Task: estimate the r²SCAN+rVV10 result for Ba2CaSeO6 [Fm-3m].
Answer: energy of mixing from Ba3SeO6 and Ca3SeO6 in the R-3 structure -120.1 meV/atom